When B impurity on the Si site at the interface between C54-phase TiSi$_2$(111) and Si(001) (1.12·10¹⁴ at./cm²) is calculated with DFT (r2SCAN) (remark: another sort of site lies lower; a lone dopant may differ; an idealized interface; this method failed its lab check), the segregation-profile energy at the Si site in the bulk-like region of C54-TiSi$_2$, zero at the main interface site is 1.90 eV and the ΔE of the interstitial in bulk C54 TiSi$_2$, referenced to the main interface site is 1.01 eV.

When Ga in place of Si at the interface of CaF2 on Si(111) (1.95×10¹⁴ per cm²) is calculated with DFT (r2SCAN) (remark: a nearly equal site gives another shift; an idealized interface; this method failed its lab check), the ΔE vs. main interface site (Si site, Si interior) is 0.06 eV, the energy for Si-site substitution in the sixth atomic plane of Si with respect to the main interfacial site is 0.07 eV, the substitutional impurity energy in the third atomic plane of silicon, referenced to the principal interface site is 0.09 eV, the substitutional impurity energy in the second atomic plane of silicon, referenced to the principal interface site is 0.00 eV and the total energy with the impurity replacing Si in the first atomic layer of Si minus that with it at the main interface site is 0.06 eV.

We ran DFT (r2SCAN) on Sn-doped Ti$_5$Si$_3$(0001)/Si(111) interface (Sn on Si site) (1.95·10¹⁴ at./cm²) (remark: another sort of site lies lower; the contact is strongly strained; a lone dopant may differ; an idealized interface; this method failed its lab check) and found that its ΔE vs. main interface site (Si site, Si interior) is 0.73 eV, its energy for Si-site substitution in the sixth atomic plane of Si with respect to the main interfacial site is 0.68 eV, its substitutional impurity energy in the third atomic plane of silicon, referenced to the principal interface site is 0.50 eV, its substitutional impurity energy in the second atomic plane of silicon, referenced to the principal interface site is 0.00 eV, its total energy with the impurity replacing Si in the first atomic layer of Si minus that with it at the main interface site is 0.32 eV and its E(Si site, bulk Ti$_5$Si$_3$) − E(main interface site) is 1.02 eV.

We ran DFT (r2SCAN) on substitutional As on Ge or Si sites at the Ge/Si$_{0.25}$Ge$_{0.75}$(001) interface (1.59·10¹⁴ at./cm²) (remark: the alloy is an ordered stand-in) and found that its total energy with the impurity replacing Ge in the first atomic layer of Ge minus that with it at the main interface site is 0.04 eV and its ΔE vs. main interface site (Ge site, Ge interior) is 0.05 eV.

When Bi-doped Y$_3$Si$_5$(0001)/Si(111) interface (Bi on Si site) (1.3·10¹⁴ at./cm²) is calculated with DFT (r2SCAN) (remark: a lone dopant may differ; an idealized interface; this method failed its lab check), the ΔE vs. main interface site (Si site, Si interior) is 0.71 eV, the energy for Si-site substitution in the sixth atomic plane of Si with respect to the main interfacial site is 0.69 eV, the substitutional impurity energy in the third atomic plane of silicon, referenced to the principal interface site is 0.71 eV, the substitutional impurity energy in the second atomic plane of silicon, referenced to the principal interface site is 0.46 eV, the E(interstitial at interface) − E(main interface site) is 0.22 eV and the total energy with the impurity replacing Si in the first atomic layer of Si minus that with it at the main interface site is 0.00 eV.

We ran DFT (r2SCAN) on Te in place of Si at the interface of TiSi(010) on Si(110) (1.59×10¹⁴ per cm²) (remark: the contact is strongly strained; an idealized interface; this method failed its lab check) and found that its ΔE vs. main interface site (Si site, Si interior) is 2.53 eV, its energy on the substitutional site in the fifth atomic layer of Si relative to the main interface site is 2.45 eV, its substitutional impurity energy in the third atomic plane of silicon, referenced to the principal interface site is 1.81 eV, its total energy with the impurity replacing Si in the first atomic layer of Si minus that with it at the main interface site is 0.00 eV and its E(Si site, bulk TiSi) − E(main interface site) is 2.85 eV.

When Sn-doped NiGe(101)/Ge(111) interface (Sn on Ge site) (1.79·10¹⁴ at./cm²) is calculated with DFT (r2SCAN) (remark: an idealized interface; this method failed its lab check), the ΔE vs. main interface site (Ge site, Ge interior) is 0.53 eV, the energy for Ge-site substitution in the sixth atomic plane of Ge with respect to the main interfacial site is 0.51 eV, the substitutional impurity energy in the third atomic plane of germanium, referenced to the principal interface site is 0.43 eV, the total energy with the impurity replacing Ge in the first atomic layer of Ge minus that with it at the main interface site is 0.38 eV, the energy on the Ge site in the first atomic layer of NiGe relative to the main interface site is 0.00 eV and the site energy for Ge-site substitution in the third atomic plane of NiGe (referenced to the main interfacial site) is 0.20 eV.

When Sc in place of Ni at the interface of NiSi(100) on Si(111) (1.3×10¹⁴ per cm²) is calculated with DFT (r2SCAN) (remark: another sort of site lies lower; the contact is strongly strained; an idealized interface; this method failed its lab check), the interstitial energy in the silicon interior with respect to the main interface site is 2.03 eV, the energy on the Ni site in the first atomic layer of NiSi relative to the main interface site is 0.23 eV, the energy for Si-site substitution in the second NiSi atomic layer with respect to the main interfacial site is -0.80 eV, the site energy w.r.t. the main interface site (substituting for Ni, 4th NiSi atomic layer) is 0.00 eV, the E(Ni site, bulk NiSi) − E(main interface site) is 1.26 eV and the E(Si site, bulk NiSi) − E(main interface site) is 0.46 eV.